Si0.5Ge0.5(100)-(2×1) with one H per dimer atom and 4.9 F per nm² substituted for H, recoil ejection of SiF2 from the surface, T = 0 K, supercell area 1.22 nm², one trajectory following a 5.502 eV outward normal recoil of the whole SiF2 species, with its Si atom 3.01 Å deeper than the topmost atom and 2 Si–Si bonds to the surface by r2SCAN molecular dynamics → peak force opposing SiF2 ejection 3.50 eV/Å, distance risen by the SiF2 when the restoring force peaks 0.98 Å, polar ejection angle θ of SiF2 at the moment of escape 12 °, surface-parallel component of the SiF2 translational energy at escape 0.01 eV, E_kin (rot. + vib.) of the outgoing SiF2 as it escapes the surface 0.21 eV, slab KE as the SiF2 fragment clears the surface 0.97 eV